Simulation summary

According to SevenNet-0 (machine-learned potential), tetragonal Hf$_3$V$_2$C$_3$N$_2$ in I4/mmm has a ΔH$_f$ of -1.08 eV per atom. According to PBEsol, rhombohedral Ti$_2$PtNiSi$_2$ in R3m (-1.2% uniaxial strain parallel to [11-20]) has a V/N of 15.3 Å3/atom. At the HSE06+D3 level, rhombohedral BiAsSe$_3$ in R3m shows a V/N of 25.8 Å3/atom. At the optB88-vdW level, trigonal Pb$_4$Sn$_2$Se$_5$Te in P3m1 (under an applied pressure of 2 GPa) shows a V/N of 29.7 Å3/atom.